Relaxed structures from a DFT study of the reaction CoCp(CO)2* → CoCp(CO)* + CO* on Si-terminated CoSi2(111) precovered with 5.4 CH3 per nm²

They can include metastable forms and reference structures, such as a clean host or a free molecule. Learned potentials proposed many of the starting structures, and made any amorphous part.

A slab (C8Co48H24Si96), relaxed in rev-vdW-DF2 with the first 72 atoms held:
176
Lattice="13.1029 0 0 -6.5515 11.3475 0 0 0 27.5" pbc="T T F"
Si 4.368 0 6
Si 10.919 0 6
Si 1.092 1.891 6
Si 7.643 1.891 6
Si -2.184 3.783 6
Si 4.368 3.783 6
Si 1.092 5.674 6
Si 7.643 5.674 6
Si -2.184 7.565 6
Si 4.368 7.565 6
Si -5.46 9.456 6
Si 1.092 9.456 6
Co 2.184 0 6.772
Co 8.735 0 6.772
Co -1.092 1.891 6.772
Co 5.46 1.891 6.772
Co 2.184 3.783 6.772
Co 8.735 3.783 6.772
Co -1.092 5.674 6.772
Co 5.459 5.674 6.772
Co -4.368 7.565 6.772
Co 2.184 7.565 6.772
Co -1.092 9.456 6.772
Co 5.459 9.456 6.772
Si 0 0 7.544
Si 6.551 0 7.544
Si 3.276 1.891 7.544
Si 9.827 1.891 7.544
Si 0 3.783 7.544
Si 6.551 3.783 7.544
Si -3.276 5.674 7.544
Si 3.276 5.674 7.544
Si 0 7.565 7.544
Si 6.551 7.565 7.544
Si -3.276 9.456 7.544
Si 3.276 9.456 7.544
Si 2.184 0 9.088
Si 8.735 0 9.088
Si -1.092 1.891 9.088
Si 5.46 1.891 9.088
Si 2.184 3.783 9.088
Si 8.735 3.783 9.088
Si -1.092 5.674 9.088
Si 5.459 5.674 9.088
Si -4.368 7.565 9.088
Si 2.184 7.565 9.088
Si -1.092 9.456 9.088
Si 5.459 9.456 9.088
Co 0 0 9.861
Co 6.551 0 9.861
Co 3.276 1.891 9.861
Co 9.827 1.891 9.861
Co 0 3.783 9.861
Co 6.551 3.783 9.861
Co -3.276 5.674 9.861
Co 3.276 5.674 9.861
Co 0 7.565 9.861
Co 6.551 7.565 9.861
Co -3.276 9.456 9.861
Co 3.276 9.456 9.861
Si 4.368 0 10.633
Si 10.919 0 10.633
Si 1.092 1.891 10.633
Si 7.643 1.891 10.633
Si -2.184 3.783 10.633
Si 4.368 3.783 10.633
Si 1.092 5.674 10.633
Si 7.643 5.674 10.633
Si -2.184 7.565 10.633
Si 4.368 7.565 10.633
Si -5.46 9.456 10.633
Si 1.092 9.456 10.633
Si 9.802 1.889 12.135
Si -0.022 3.752 12.142
Si 6.527 3.796 12.139
Si 3.248 5.671 12.137
Si 9.8 5.671 12.137
Si -0.026 7.547 12.141
Si 6.529 7.588 12.143
Si 3.249 9.451 12.136
Si 0.008 11.346 12.137
Si 6.537 11.344 12.149
Si 3.239 1.886 12.155
Si -3.313 9.457 12.156
Co -2.191 11.346 12.891
Co 7.604 1.901 12.997
Co 4.323 3.782 13.012
Co 10.878 3.77 13.018
Co 1.049 5.647 13.019
Co 7.601 5.695 13.019
Co -2.229 7.561 13.014
Co 4.324 7.571 13.019
Co 1.052 9.444 12.997
Co 4.319 11.345 12.997
Co 1.07 1.851 13.062
Co 7.619 9.489 13.066
Si 8.709 -0.001 13.541
Si 5.435 1.886 13.528
Si 8.707 3.798 13.532
Si -1.118 5.661 13.535
Si 5.434 5.684 13.534
Si 2.153 7.547 13.532
Si -1.117 9.46 13.528
Si 11.982 1.881 13.553
Si 2.16 3.773 13.56
Si 8.711 7.57 13.561
Si 5.429 9.461 13.553
Si -4.286 11.345 13.683
Si -1.575 11.343 15.159
Si 1.827 1.902 15.303
Si 8.37 1.928 15.267
Si -1.42 3.777 15.319
Si 5.158 3.824 15.27
Si 1.885 5.66 15.323
Si 8.435 5.677 15.324
Si -1.393 7.514 15.27
Si 5.128 7.559 15.32
Si -4.727 9.433 15.305
Si 1.815 9.41 15.267
Si 5.035 11.341 15.276
Co 9.519 3.78 15.612
Co -0.276 5.648 15.61
Co 6.275 5.696 15.608
Co 2.964 7.564 15.614
Co -0.343 1.864 15.669
Co 6.178 1.868 15.672
Co 2.996 3.763 15.657
Co -3.555 7.576 15.659
Co -0.377 9.474 15.677
Co 6.207 9.474 15.67
Co 2.868 11.344 15.67
Co -3.679 11.341 16.006
Si 7.246 -0.001 16.423
Si 4.027 1.896 16.534
Si -2.525 9.447 16.541
Si -5.892 11.345 16.541
Si 10.569 1.893 16.633
Si 0.779 3.774 16.638
Si 7.324 3.788 16.617
Si -2.469 5.665 16.632
Si 4.079 5.679 16.63
Si 0.771 7.557 16.62
Si 7.328 7.571 16.641
Si 4.015 9.453 16.635
C 10.522 1.829 18.532
C 0.833 3.624 18.528
C 7.195 3.686 18.506
C 4.042 5.638 18.53
C -2.506 5.702 18.532
C 0.643 7.657 18.51
C 7.385 7.712 18.532
C 3.97 9.511 18.534
H 1.419 2.729 18.791
H 6.145 3.524 18.791
H -0.406 7.821 18.795
H 7.971 8.606 18.797
H 11.316 1.166 18.905
H 9.552 1.439 18.875
H 7.785 2.838 18.882
H -0.178 3.508 18.945
H 4.097 4.601 18.889
H -1.649 5.15 18.944
H 9.672 5.242 18.91
H 3.113 6.089 18.908
H 4.893 6.197 18.943
H -2.459 6.739 18.893
H 6.375 7.827 18.95
H 1.236 8.503 18.886
H 3.006 9.911 18.88
H 4.772 10.165 18.908
H 10.669 2.832 18.96
H 1.309 4.503 18.988
H 7.547 4.609 18.988
H 0.993 6.732 18.99
H 7.861 6.832 18.988
H 4.107 8.506 18.96
